Simulation summary

r2SCAN predicts that AlMg15 (P-6m2) has a bulk modulus of 42 GPa.
r2SCAN+rVV10 predicts that InMoHf2 (Fm-3m) has a bulk modulus of 149 GPa.